aqueous-phase oxidation of InCl<sub>2</sub>(H<sub>2</sub>O)-PH<sub>2</sub> (a model cluster for InP) with Br<sub>2</sub> at the In-P bond, reactants plus 3 explicit H2O, etchant conc. 1 M, multistep oxidative route / ωB97M-V/SMD//B3LYP-D4 (remark: this method missed its lab check; rough, as its top isn't a saddle; the metal has fewer neighbors than in many solids, so may react far more easily than its film; the metal may hold too few waters; ωB97M-V's barriers on metals are below measured ones) / Gibbs free energy barrier at 25 °C (largest rise from the reactants or any preceding minimum) 17.8 kJ/mol / base-10 logarithm of the per-bond Eyring rate in s⁻¹ at 25 °C and an etchant concentration of 1 mol L⁻¹ 9.7
elementary step *SiH<sub>2</sub>Cl → *SiH<sub>2</sub> + *Cl over Sc/Si-terminated ScSi(010) (lattice parameters ordered c < a < b) / rev-vdW-DF2 / Si-Cl separation at the saddle point for the dissociating bond 2.53 Å / abs(ν<sub>imag</sub>) at the TS, rigid slab 12 cm^-1 / net QTAIM charge on the adsorbate in the transition state -1.09 e / zero-point vibrational energy correction to the forward reaction barrier -0.01 eV
θ-Al2O3 in C2/m, vacancy of Al next to interstitial H, charge -1, spin 1/2, on the Al site with 4 O at a mean 1.77 Å, about Cs symmetry, nucleus: Al with 6 O at 1.87 to 1.97 Å, part of the defect, 3.56 Å from the atom with the most spin / HSE06 (remark: the isotropic part lacks core polarization) / smallest-magnitude principal component of A(²⁷Al) 0.33 MHz / intermediate-magnitude principal value of the ²⁷Al hyperfine tensor -0.95 MHz / principal ²⁷Al hyperfine coupling of largest magnitude -0.97 MHz
α-cristobalite SiO<sub>2</sub>(101) slab with 4.9 single Si–OH groups per square nanometer of surface, reaction O-SiMe2Cl* + H2O → O-SiMe2(OH)* + HCl (co-reactant's ligand exchange; following O-H* + SiMe2Cl2 → O-SiMe2Cl* + HCl; the grafted Si is bonded to one O of the surface), simulation box cross-sectional area: 1.63 nm2 / HSE06-D3(BJ)//r2SCAN+rVV10 (remark: not checked against measurements) / pre-reaction adsorption energy (negative = energetically favorable) -0.73 eV / reaction energy after byproduct desorption, relative to the separated reactants -0.11 eV / reaction energy ΔE<sub>r</sub> before product desorption, referenced to the separated reactants -0.61 eV / volatile by-product desorption energy 0.50 eV
clean diamond C(100)(2×1), symmetric-dimer reconstruction, C atom (in C2H5S; bonded to 3 H and C) of reacted EtSH (split into C2H5S (on C) and H (on C)), adsorbed at a surface density of 0.99 × 10¹⁴ per cm² / r2SCAN ΔSCF on r2SCAN+rVV10 geometries (remark: not checked against measurements; other products may be lower) / C 1s CLS (reference: C bonded to 3 H and C in gas-phase C2H5SH) -0.56 eV / initial-state part of the C 1s shift (relative to C bonded to 3 H and C in gaseous EtSH) 0.73 eV / final-state (screening) part of the C 1s shift (relative to C bonded to 3 H and C in gaseous EtSH) -1.29 eV
amorphous GaZnO_x (Ga/Zn = 1/5), O atom (bonded to 2 Ga and 2 Zn; to 2 Ga and 1 Zn without the defect; 3.09 Å from the defect) at an O vacancy holding one H (charge -1; as H on metal; the missing O was bonded to 4 Zn; nearest metals Zn at 1.6 Å, Zn at 1.8 Å, Zn at 1.8 Å, Zn at 2.5 Å and Zn at 3.4 Å) / HSE06 on r2SCAN geometries (remark: such values missed their lab check; a learned potential made the glass; metals trap two of the electrons, and in HSE06 such forms are almost never as stable as charge +1) / oxygen-17 quadrupolar coupling C_Q 3.84 MHz
hexagonal Al<sub>3</sub>Ir in P6<sub>3</sub>/mmc, hexagonal, unsupported (0001) film with a thickness of 1.93 nm, made, 15-layer slab, Al-terminated on both sides, surface layer 1.32 Å above the next Al/Ir layer before relaxation / PBEsol on rescaled r2SCAN geometries (remark: this method missed its lab check on elements' work functions) / work function Φ 3.76 eV
ZB gallium(III) arsenide, (O<sub>As</sub>–S<sub>As</sub>) defect complex, charge +1, spin 1/2, about Cs symmetry, nucleus: O with 3 Ga at 2.01 Å, part of the defect, 3.01 Å from the atom with the most spin / PBEsol on HSE06 geometries (remark: this charge is never the stable one) / ¹⁷O A<sub>iso</sub> -94.0 MHz / ¹⁷O anisotropic hfi parameter (A∥ − a)/2 -6.36 MHz / oxygen-17 quadrupole coupling constant (QCC) 6.32 MHz / Voronoi spin population of the atom 0.078 electrons
O vacancy near the interface of Hf<sub>0.5</sub>Zr<sub>0.5</sub>O<sub>2</sub>/SiO<sub>2</sub> on the Si(001) substrate, 0.9 Å into the amorphous SiO2 from interface 2, the first interface of SiO2 with Hf0.5Zr0.5O2, at a site bonded to 1 Si + 1 Zr, Fermi level at the VBM of Si, against O2 molecules / HISS (remark: one site in one model; not checked against measurements) / formation energy (q = +1) 6.11 eV / formation energy (q = 0) 6.37 eV
amorphous InZnO_x (In/Zn = 1/5), O atom (bonded to 4 Zn at 1.95 to 2.05 Å), pristine, quenched model 4 / r²SCAN (remark: such values missed their lab check; a learned potential made the glass) / oxygen-17 quadrupolar coupling C_Q 3.22 MHz / asymmetry η<sub>Q</sub> of the quadrupole coupling tensor 0.74
TaCl<sub>5</sub> adsorbed on Si-terminated TaSi<sub>2</sub>(10-12) precovered with 13.8 H per nm², slab area 1.53 × 10⁻¹⁴ cm² per cell / rev-vdW-DF2 / longest tantalum-chlorine bond length in the adsorbate 2.34 Å
clean Co(0001) single-crystal surface, ordered monolayer of the sulfonic acid C6H6O3S (R-SO3H → RSO3* + ½ H2, R = phenyl), coverage 3.17 molecules nm⁻², 1 per surface cell / BEEF-vdW on rev-vdW-DF2 geometries (remark: not checked against measurements) / per-molecule reaction energy ΔE<sub>r</sub> (from the uncoated surface and gaseous reactant, ΔE<sub>r</sub> < 0 favorable) -1.07 eV / work function of the unfunctionalized surface 5.13 eV
conversion of adsorbed Ir(acac)3 into adsorbed Ir(acac)2 plus adsorbed acac on Ir(211) covered beforehand with 1.1 acac per nm², 1.82 nm² cell, acac: acetylacetonate / harmonic transition-state theory on optB88-vdW//rev-vdW-DF2 (remark: the same calculation in rev-vdW-DF2 missed its lab check on clean surfaces' barriers; any barrier to entering the layer is left out; DFT didn't follow the whole path; may be too fast, as any rise to the separated fragments isn't counted) / log10 of the reactive sticking coefficient at 300 °C, neglecting site blocking by the layer 0.0
MoHCp adsorbed on Si-terminated Mo5Si3(110) / optB88-vdW//rev-vdW-DF2 (remark: the same calculation in rev-vdW-DF2 missed its lab check) / formation energy w.r.t. Mo(s) + CH<sub>4</sub>(g) + H<sub>2</sub>(g) 3.79 eV
InGaZnO<sub>4</sub> (amorphous), O atom (bonded to 2 Ga and 1 Zn; 3.20 Å from the defect) at an O vacancy with one H 2.2 Å away (charge -1; as H on metal; the missing O was bonded to 1 Ga and 2 Zn; the metals nearest to the vacant site are Zn at 1.6 Å, Ga at 1.7 Å, Zn at 1.7 Å, Zn at 2.7 Å and Zn at 3.3 Å) / HSE06 on r2SCAN geometries (remark: such values missed their lab check; a learned potential made the glass; it may ionize in a larger cell; metals trap two of the electrons, and in HSE06 such forms are almost never as stable as charge +1) / oxygen-17 quadrupolar coupling C_Q 5.23 MHz
the reaction Ni(CH2CHCH2)(Cp)* → Ni(CH2CHCH2)* + (Cp)* on Si-terminated NiSi2(111) precovered with 5.2 H per nm², 1.15 nm² cell / RPBE//rev-vdW-DF2 (remark: DFT didn't follow the whole path) / E<sub>TS</sub> − E<sub>IS</sub>, with the adsorbed reactant as initial state 0.48 eV / transition-state energy referenced to the vapour-phase reactant 0.31 eV
As-vacancy defect close to the Al<sub>2</sub>O<sub>3</sub>-on-GaAs(001) interface (GaAs termination: Ga), 4.7 Å into the GaAs from interface 1, the upper cation-terminated (001) face of GaAs against Al<sub>2</sub>O<sub>3</sub>, site bonded to 4 Ga / HSE06 (remark: one site in one model; one charge is only metastable; a nearby site is lower; a lower state of another sort isn't counted; this method missed its lab check) / configuration coordinate displacement ΔQ for the +3/+1 transition 14.6 amu^½ Å
amorphous In-Zn oxide (In:Zn = 2:1), Zn atom (bonded to 4 O; 3.52 Å from the defect) at an O vacancy holding two H (charge +2; as one H on metal and a hydroxyl; the missing O was bonded to 4 In; nearest metals In at 1.9 Å, In at 2.4 Å, In at 2.5 Å, In at 2.9 Å and Zn at 3.5 Å) / LAK on r2SCAN geometries (remark: such values missed their lab check; a learned potential made the glass) / ⁶⁷Zn C_Q 10.7 MHz
H diffusing outward at the W(110) surface, least strongly bound atom of the H adlayer (15.8 nm⁻², 9 per cell), from its lowest-energy site within 2.15 Å below the surface to its lowest-energy adsorption site, other adatoms remaining on the surface / r2SCAN+rVV10 on rescaled rev-vdW-DF2 geometries (remark: not checked against measurements; metastable, as a structure with another adatom moved lies lower; the saddle leads to a state with another adatom moved; not the effective barrier, as the route passes a lower minimum that would trap the atom) / transition-state energy relative to the initial state, excluding zero-point energy 0.08 eV
a-SiO<sub>2</sub> on a-InGaZnO<sub>4</sub>, In atom (bonded to 5 O at 1.98 to 2.42 Å; 4.8 Å from the defect's centre; 0.6 Å into the amorphous SiO2 from the interface) at an O vacancy with added S (charge +6; 2.8 Å into the amorphous InGaZnO4 from the interface) in a stack / r2SCAN ΔSCF on HSE06 geometries (remark: atoms' shifts narrowly missed their lab check; one small model of the interface; includes a wider rearrangement of the stack; an unsure alignment; atoms move off their sites; the passivant doesn't stay bonded at the defect; includes this model's interface dipole) / ΔE<sub>B</sub>(In 3d) referenced to the average line position inside the a-InGaZnO<sub>4</sub> layer without the defect 1.29 eV
CHNH–H bond-breaking step CHNH<sub>2</sub>* → CHNH* + H* on Al-terminated D023-ZrAl<sub>3</sub>(110) / r2SCAN+rVV10//rev-vdW-DF2 (remark: the same calculation in rev-vdW-DF2 missed its lab check) / E<sub>TS</sub> − E<sub>IS</sub>, with the adsorbed reactant as initial state 1.05 eV
SiO<sub>2</sub> on Si<sub>0.75</sub>Ge<sub>0.25</sub>(001) pseudomorphic to Si, interstitial H (charge +1; 8.1 Å into the Si0.75Ge0.25 from the interface; nearest its centre are H at 0.0 Å, Si at 1.6 Å and Ge at 1.7 Å) in a stack / PBEsol on HSE06 geometries (remark: atoms' shifts narrowly missed their lab check; one small model of the interface; the alloy is an ordered stand-in) / initial-state Si 2p binding energy shift due to the defect, for a single atom 3.3 Å from the defect centre 0.39 eV / mean defect-induced chemical shift of the silicon 2p binding energy (initial state, 2 atoms at 3.7 Å from the defect centre) 0.31 eV / initial-state Si 2p binding energy shift due to the defect, for a single atom 3.8 Å from the defect centre 0.31 eV / initial-state Ge 2p binding energy shift due to the defect, for a single atom 3.9 Å from the defect centre 0.28 eV / mean defect-induced chemical shift of the silicon 2p binding energy (initial state, 2 atoms at 4.0 Å from the defect centre) 0.29 eV / mean defect-induced chemical shift of the silicon 2p binding energy (initial state, 2 atoms at 4.1 Å from the defect centre) 0.29 eV
bilayer of boron phosphide on WSSe (Se-W-S from the bottom) midway between AbA Bc and AbA Ca stacking, atomic planes listed from the bottom, A/B/C for anions, layers strained to share one in-plane unit cell / rev-vdW-DF2 in Quantum ESPRESSO on VASP's geometries (remark: not checked against measurements; sensitive to the choice of valence shells) / E<sub>rel</sub> vs. AbA Bc stacking 26.73 meV per unit cell
F on N's site with added H near the interface of Al2O3 on GaN(0001), 0.4 Å into the GaN from interface 1, the Ga face, (0001), of GaN against Al2O3 / HSE06 (remark: one site in one model; a metastable level; includes a wider rearrangement of the stack; this method missed its lab check) / 0/-1 trap level above the GaN valence band edge 2.57 eV